In the lab, ZrCr2 (Fd-3m) shows a = 7.205 Å (C15). r2SCAN meta-GGA gives cubic Laves phase ZrCr2 a lattice parameter a of 7.092 angstrom.
DFT (PBEsol) gives a (11-20)-oriented film of CaCu2Al (~10 Å thick) a lattice parameter a of 5.661 angstrom, a lattice parameter b of 7.029 angstrom, an average nearest-neighbour interatomic distance of 2.548 angstrom and a thickness d from the bottommost to the topmost atom of 8.396 angstrom.
r2SCAN meta-GGA predicts that HfIr5Al4 (P4/mmm) has a lattice parameter a of 2.974 angstrom and a c-axis length of 16.00 angstrom.
Experiment gives CaTiO3 (Pnma) a = 3.81 Å (perovskite, idealised cubic cell, true symmetry lower, on the paper's own axes) and a density of 3.98 g/cm³ (perovskite). r2SCAN meta-GGA gives orthorhombic CaTiO3 (Pnma) a lattice parameter a of 5.461 angstrom, a lattice parameter b of 7.639 angstrom, a c-axis length of 5.376 angstrom, a mass density of 4.026 g/cm3, an average nearest-neighbour interatomic distance of 2.036 angstrom and a min. internuclear distance of 1.955 angstrom.
r2SCAN meta-GGA predicts that BaMnAl3 (Pm-3m) has a lattice parameter a of 4.756 angstrom, a mass density of 4.216 g/cm3, an average nearest-neighbour interatomic distance of 2.575 angstrom and an average distance d_avg from Al to the 2 nearest atoms of 2.378 angstrom.
r2SCAN meta-GGA gives Pd7SnP2 (Fmmm) a lattice parameter a of 5.643 angstrom, a lattice parameter b of 5.646 angstrom, a c-axis length of 19.50 angstrom, a mass density of 9.897 g/cm3, an average nearest-neighbour interatomic distance of 2.496 angstrom and a min. internuclear distance of 2.389 angstrom.
r2SCAN meta-GGA predicts that an In-on-Mo substitution in Mo2GaC MAX phase (on 1 of 16 sublattice sites) has a lattice parameter a of 3.067 angstrom, a c-axis length of 13.23 angstrom, a ⟨d⟩ from the doped site to its 3 NNs of 2.450 angstrom and a ΔV_atom/V_atom of 1.766 %.
r2SCAN meta-GGA predicts that a P-on-Se substitution (next to 2 Cd and 2 Zn) in Cd3Zn5S5Se3 (Cm) (on 1 of 6 sublattice sites) has a lattice parameter a of 27.22 angstrom, a lattice parameter b of 3.918 angstrom, a c-axis length of 6.985 angstrom, a ⟨d⟩ from the doped site to its 4 NNs of 2.421 angstrom and a ΔV_atom/V_atom of -1.010 %.
r2SCAN meta-GGA gives a Co-on-Pd substitution (next to 3 Ag, 6 Pd and 5 Sc) in Sc3Pd4Ag (R-3m) (on 1 of 16 sublattice sites) a lattice parameter a of 4.601 angstrom, a c-axis length of 22.34 angstrom, a ⟨d⟩ from the doped site to its 14 NNs of 2.970 angstrom and a ΔV_atom/V_atom of -0.970 %.
r2SCAN meta-GGA predicts that an ultrathin sheet of HfZrSnSe6 has a lattice parameter a of 6.614 angstrom and a thickness d from the bottommost to the topmost atom of 3.132 angstrom.
r2SCAN meta-GGA predicts that Pd13Sn2 (P-1) has a lattice parameter a of 4.819 angstrom, a lattice parameter b of 6.267 angstrom and a c-axis length of 8.370 angstrom.
r2SCAN meta-GGA gives a Ti-on-In substitution (11-fold site) in Pd2In3 (P-3m1) (16.7% Ti doping) a lattice parameter a of 4.525 angstrom, a c-axis length of 5.505 angstrom, a ⟨d⟩ from the doped site to its 11 NNs of 2.936 angstrom and a ΔV_atom/V_atom of -2.273 %.